Within RPBE, Si dangling-bond defect of the Si_2O≡Si type near the interface of SiO₂ on Si(001) (1.2 Å into the Si from interface 1, total charge 0, reaction: Si-H + HCl → Si-Cl + H2) (remark: one path at one site in one model; not checked against measurements) is found to have a saddle-point energy measured from the neutral passivated site and a gas-phase HCl molecule at infinite separation of 2.09 eV, an E_FS relative to isolated neutral passivated site + HCl(g) of -0.23 eV and an E(separated products) − E(separated reactants) of -0.32 eV.